Compound	Symmetry	Case	Functional	Remark	Result	measured
Ge3BiGaTe6	R3m, #160	-	rVV10	without LO-TO splitting	top zone-centre optical mode 176 cm^-1	-
Sr2RuRhFe2Si4	C222	-	DFT-HSE06	-	theoretical VBM–CBM gap 0.00 eV	-
TiMoGe	I4/mmm	-	DFT-PBEsol	-	V/N 15.7 Å³ per atom	-
hcp Co	P63/mmc	+1.5% shear strain between [1-100] and [0001]	DFT-HSE06	doubtful: it relaxed to a cell whose proportions differ from the given one's by over 8%	magnetic moment per atom 2.15 μ_B/atom	unstrained Co (P63/mmc): saturation moment per atom = 1.72 μB (bulk)
CsBiO2	C2/c, #15	-	r2SCAN+D3(BJ)	-	average electronic part of the relative permittivity 3.709; long-wavelength index of refraction (isotropic average) 1.926	-
Hf3SiO8	P-43m, #215	-	DFT-PBEsol	-	lowest zone-centre optic mode frequency (negative when imaginary) 89.77 cm^-1; average electronic part of the relative permittivity 4.805; long-wavelength index of refraction (isotropic average) 2.192; signed birefringence (nε − nω) 0.000	-
TeS2	P-3m1, #164	-	SCAN	-	theoretical VBM–CBM gap 0.31 eV	-
MnPd2In	Fm-3m	+1.5% biaxial strain in the (001) plane, other dimensions held	MACE-MPA-0 (machine-learned potential)	-	lowest zone-centre optic mode frequency (negative when imaginary) 101.1 cm^-1	-